DFT results

We ran harmonic transition-state theory on RPBE//rev-vdW-DF2 on C–C bond cleavage in star-shaped C4* to give CCC* + C* on the Ru(0001) surface (star-C4: three bare carbon atoms around a fourth) and found that its log10 of the forward rate coefficient in s⁻¹ at 200 °C is 6.0, its log10 of the forward rate coefficient in s⁻¹ at 300 °C is 7.3, its log10 of the forward rate coefficient in s⁻¹ at 400 °C is 8.2 and its base-10 logarithm of the per-site reverse rate constant in s⁻¹ at 300 °C and unit coverages is 1.1. When the elementary step CH₂CCCHCHC* + * → CHCCCHCHC* + H* on Rh(211) is calculated with harmonic transition-state theory on optB88-vdW//rev-vdW-DF2 (remark: the same calculation in rev-vdW-DF2 missed its lab check on barriers), the log10 of the forward rate coefficient in s⁻¹ at 200 °C is 6.9, the log10 of the forward rate coefficient in s⁻¹ at 300 °C is 8.0, the log10 of the forward rate coefficient in s⁻¹ at 400 °C is 8.8 and the base-10 logarithm of the per-site reverse rate constant in s⁻¹ at 300 °C and unit coverages is 5.8. We ran harmonic transition-state theory on RPBE//rev-vdW-DF2 on the reaction Mo(cyclo[CCHCHCHCH])* → Mo* + cyclo[CCHCHCHCH]* on Mo(110) (remark: the saddle has no imaginary mode on a rigid slab) and found that its log10 of the forward rate coefficient in s⁻¹ at 200 °C is 10.9, its log10 of the forward rate coefficient in s⁻¹ at 300 °C is 11.1, its log10 of the forward rate coefficient in s⁻¹ at 400 °C is 11.3 and its base-10 logarithm of the per-site reverse rate constant in s⁻¹ at 300 °C and unit coverages is 10.3. When the step *Ir(acac)3 → *Ir(CH₃C(O)CC(CH₃)O)(acac)2 + *H on the (211) facet of iridium (acac: acetylacetonate) is calculated with harmonic transition-state theory on RPBE//rev-vdW-DF2, the log10 of the forward rate coefficient in s⁻¹ at 200 °C is -4.7, the log10 of the forward rate coefficient in s⁻¹ at 300 °C is -1.8, the log10 of the forward rate coefficient in s⁻¹ at 400 °C is 0.3, the base-10 logarithm of the per-site reverse rate constant in s⁻¹ at 300 °C and unit coverages is -6.4 and the common logarithm of the reaction probability per molecule striking the surface from the gas at 300 °C is -20.4. When the reaction Ta((CH3)3CN)* → Ta* + (CH3)3CN* on Al-terminated Al3Ta(110) is calculated with harmonic transition-state theory on optB88-vdW//rev-vdW-DF2 (remark: the same calculation in rev-vdW-DF2 missed its lab check on barriers; the saddle has no imaginary mode on a rigid slab; a much lower path may exist; an earlier saddle may be higher), the log10 of the forward rate coefficient in s⁻¹ at 200 °C is -5.6, the log10 of the forward rate coefficient in s⁻¹ at 300 °C is -2.7, the log10 of the forward rate coefficient in s⁻¹ at 400 °C is -0.6 and the base-10 logarithm of the per-site reverse rate constant in s⁻¹ at 300 °C and unit coverages is 3.8. When the reaction CoCp(CO)2* + O* → Co(cyclo[CCHCHCHCH])(CO)2* + OH* on Co(0001) is calculated with harmonic transition-state theory on r2SCAN+rVV10//rev-vdW-DF2 (remark: the same calculation in rev-vdW-DF2 missed its lab check on barriers; its magnetic state may differ from rev-vdW-DF2's), the log10 of the forward rate constant in s⁻¹ at 200 °C, per site at unit coverages is 3.4, the log10 of the forward rate constant in s⁻¹ at 300 °C, per site at unit coverages is 5.1, the log10 of the forward rate constant in s⁻¹ at 400 °C, per site at unit coverages is 6.3 and the base-10 logarithm of the per-site reverse rate constant in s⁻¹ at 300 °C and unit coverages is 4.9. When AlH(N(CH₃)₂)* → Al(N(CH₃)₂)* + H* on the Al/Rh-terminated RhAl(110) surface is calculated with harmonic transition-state theory on optB88-vdW//rev-vdW-DF2 (remark: the same calculation in rev-vdW-DF2 missed its lab check on barriers), the log10 of the forward rate coefficient in s⁻¹ at 200 °C is 12.9, the log10 of the forward rate coefficient in s⁻¹ at 300 °C is 13.0, the log10 of the forward rate coefficient in s⁻¹ at 400 °C is 13.0 and the base-10 logarithm of the per-site reverse rate constant in s⁻¹ at 300 °C and unit coverages is 12.3. When Cl loss from SiClF₃* to give SiF₃* and Cl* on the Si-terminated (101̄1) facet of hexagonal-phase MoSi₂ is calculated with harmonic transition-state theory on RPBE//rev-vdW-DF2 (remark: the reactant is unbound in this method, so this means little), the log10 of the forward rate coefficient in s⁻¹ at 200 °C is 1.9, the log10 of the forward rate coefficient in s⁻¹ at 300 °C is 3.7 and the log10 of the forward rate coefficient in s⁻¹ at 400 °C is 4.9.